Simulation summary

α-cristobalite SiO2(101) with 4.9 NH2 per nm², reaction N-H* + Si2Cl6 → N-Si(SiCl3)Cl2* + HCl (first ligand exchange; SiCl3 = trichlorosilyl), 1.63 nm² cell
functional: ωB97M-V//r2SCAN+rVV10 with a CCSD(T) cluster correction
remark: not checked against measurements; the surface is metastable, as it has a lower form
energy of adsorption before reaction, with negative values for bound states: -0.89 eV
reaction energy from separated reactants to separated products: -0.38 eV
E(adsorbed products) − E(separated reactants), before desorption: -0.71 eV
ΔE_des of the gaseous product: 0.34 eV